Simulation summary

r2SCAN, against HSE06's band edges predicts that H_i in Ba2CaSnTe4 in Cm has a defect formation energy of interstitial hydrogen in the +1 charge state for EF at the top of the valence band of 1.03 eV.
r2SCAN+U gives V4Si4O13 in P-1 a rigidity modulus of 55 GPa and a modulus of elasticity in tension of 143 GPa.
r2SCAN meta-GGA gives PtZn3 in I4/mmm a rigidity modulus of 53 GPa and a modulus of elasticity in tension of 143 GPa.
r2SCAN+rVV10 predicts that TcAs2 in Im-3m has a ρ_calc of 8.40 g/cc, a decomposition energy (negative if stable) of 108 meV/atom, a crystal binding energy relative to isolated atoms of 4.44 eV atom⁻¹ and a density of states at the Fermi level of 0.46 per eV per atom.